Simulation summary

rutile-type SiO2, neutral missing Si atom, Si-rich case, periodic cell with 24 atoms | GGA-PBE (remark: doubtful: it includes the strain energy of another functional's geometry) | ΔEf 13.53 eV
WN [P63mc, No. 186], neutral missing W atom, N-rich case, periodic cell with 36 atoms | r²SCAN (remark: doubtful: it includes the strain energy of another functional's geometry) | ΔEf 1.51 eV